Computed values

Compound; Space group; Case; Functional; Remark; Apparent Hall density at T = 295 K based on the magnitude of the average R_H [×10²² cm⁻³]; 295 K Hall mobility per nm of MFP [cm²/Vs]
Hf2Ge; I4/mcm; r2SCAN-relaxed structure; PBEsol + Boltzmann transport with a constant mean free path; "the same calculation in r2SCAN missed its lab check; so anisotropic that a polycrystal's value can lie far from the mean"; 1.08; 3.15
Pd3Tl2Se2; R-3m; r2SCAN-relaxed structure; HSE06 + Boltzmann transport with a constant mean free path; the same calculation in r2SCAN missed its lab check; 1.71; 1.49
C15 LaPt2; -; r2SCAN-relaxed structure; HSE06 + Boltzmann transport with a constant mean free path; the same calculation in r2SCAN missed its lab check; 0.302; 7.57
Ru2Al3; I4/mmm; r2SCAN-relaxed structure; LAK + Boltzmann transport with a constant mean free path; "the same calculation in r2SCAN missed its lab check; so anisotropic that a polycrystal's value can lie far from the mean"; 1.97; 1.86
RbAu4In6; P-6m2; r2SCAN-relaxed structure; r²SCAN + Boltzmann transport with a constant mean free path; this method missed its lab check; 1.59; 2.24
Hf5ZnSb3; P63/mcm; r2SCAN structure; PBEsol + Boltzmann transport with a constant mean free path; the same calculation in r2SCAN missed its lab check; 4.10; 0.620
ScRe2O6; P21/c; r2SCAN-relaxed structure, b < c < a; r²SCAN + Boltzmann transport with a constant mean free path; "this method missed its lab check; so anisotropic that a polycrystal's value can lie far from the mean"; 1.41; 1.63
B2 ScAl; Pm-3m; r2SCAN-relaxed structure; HSE06 + Boltzmann transport with a constant mean free path; the same calculation in r2SCAN missed its lab check; 8.02; 0.398
SrNi3Ge2; P63/mmc; r2SCAN structure; HSE06 + Boltzmann transport with a constant mean free path; "the same calculation in r2SCAN missed its lab check; so anisotropic that a polycrystal's value can lie far from the mean"; 1.55; 3.05
CrB-type HfAl; Cmcm; r2SCAN structure, axes a < c < b; PBEsol + Boltzmann transport with a constant mean free path; "the same calculation in r2SCAN missed its lab check; so anisotropic that a polycrystal's value can lie far from the mean"; 1.25; 3.95
BaAu2Sn2; P4/nmm; r2SCAN structure; r²SCAN+SOC + Boltzmann transport with a constant mean free path; "the same calculation in r2SCAN missed its lab check; so anisotropic that a polycrystal's value can lie far from the mean"; 2.49; 1.50
Ba5Al5Pb; P-6m2; r2SCAN-relaxed structure; LAK + Boltzmann transport with a constant mean free path; the same calculation in r2SCAN missed its lab check; 0.731; 1.77
La2Zn5Pb; Cmcm; r2SCAN-relaxed structure, a < c < b; r²SCAN+SOC + Boltzmann transport with a constant mean free path; "the same calculation in r2SCAN missed its lab check; so anisotropic that a polycrystal's value can lie far from the mean"; 2.20; 1.03
PdTl2; I4/mcm; r2SCAN-relaxed structure; LAK + Boltzmann transport with a constant mean free path; "the same calculation in r2SCAN missed its lab check; the mean Hall coefficient's sign depends on the scattering that is assumed"; 3.89; 1.05
CaIr3Si7; R-3c; r2SCAN-relaxed structure; HSE06 + Boltzmann transport with a constant mean free path; the same calculation in r2SCAN missed its lab check; 1.31; 1.50
Pd2As; P-62m; r2SCAN-relaxed structure; HSE06 + Boltzmann transport with a constant mean free path; the same calculation in r2SCAN missed its lab check; 32.0; 0.131